DFT results

With DFT (r2SCAN), we obtain for Ti (Cmcm) an energy width ΔE of the hyperbolic window of 0.00 eV and a mean imaginary part of the interband dielectric function from 800 to 2500 nm of 38. Calculations on rhombohedral Sc4Co2CuZn (#166) with DFT (r2SCAN) yield an energy width ΔE of the hyperbolic window of 0.00 eV and a mean imaginary part of the interband dielectric function from 800 to 2500 nm of 18. Calculations on LaAuCd2 (Cmcm) with DFT (r2SCAN) yield an energy width ΔE of the hyperbolic window of 0.00 eV and a mean imaginary part of the interband dielectric function from 800 to 2500 nm of 32. Calculations on AlB2-type YbB2 with DFT (r2SCAN) yield an energy width ΔE of the hyperbolic window of 0.00 eV and a mean imaginary part of the interband dielectric function from 800 to 2500 nm of 28.